{"formula": "(1 0 0)-oriented B4 Co2 Ta1 surface", "sg": "Immm, No. 71", "case": "7.6 Å film", "xc": "HSE06 hybrid DFT", "work function [eV]": 5.23}
{"formula": "YIrGe", "sg": "Pnma", "xc": "GGA-PBEsol", "volume [Å³ per atom]": 18.3}